ZrAs [Fm-3m] by r2SCAN => modulus of rigidity (G) 68 GPa, E 173 GPa
Be₂Hf₂InIr₅ [P4/mbm] by r2SCAN => modulus of rigidity (G) 117 GPa, E 301 GPa
AlCsSSe [P2₁/c] by r2SCAN => modulus of rigidity (G) 8 GPa, E 20 GPa
Al₂C₂Tb [P3̄m1] by r2SCAN => modulus of rigidity (G) 130 GPa, E 307 GPa
Ga₃GeTe₂ [R3m] by r²SCAN+rVV10 => modulus of rigidity (G) 16 GPa, E 42 GPa
Fe₄Sb₁₂Th [Im3̄] by r2SCAN => modulus of rigidity (G) 71 GPa, E 173 GPa
CoMn₂O₆Rb [P3̄1m] by r²SCAN+U => modulus of rigidity (G) 36 GPa, E 93 GPa
Cr₃O₁₂Rh₂ [Pbcn] by r²SCAN+U => modulus of rigidity (G) 49 GPa, E 121 GPa
hafnium disulphide (HfS₂) [P6₃/mmc] by r²SCAN+D4 => modulus of rigidity (G) 20 GPa, E 52 GPa
Cs₃Rb₆Re₁₂SeTe₂₉Tl₃ [R3] by r²SCAN+rVV10 => modulus of rigidity (G) 10 GPa, E 25 GPa
NbGe [Cmcm] by r2SCAN => modulus of rigidity (G) 53 GPa, E 143 GPa
titanium sesquioxide (Ti₂O₃) [C2/m] by r2SCAN => modulus of rigidity (G) 97 GPa, E 248 GPa [expt.: Ti2O3 (R-3c): shear modulus = 94.5 GPa]
AcBi₂ [C2/m] by r²SCAN+rVV10 => modulus of rigidity (G) 23 GPa, E 59 GPa
Al₂CuNaTe₄ [I4̄] by r²SCAN+rVV10 => modulus of rigidity (G) 13 GPa, E 35 GPa
AsBiIn₂K₂ [P4/nmm] by r²SCAN+rVV10 => modulus of rigidity (G) 5 GPa, E 14 GPa
RaO [Fm-3m] by r2SCAN => modulus of rigidity (G) 32 GPa, E 84 GPa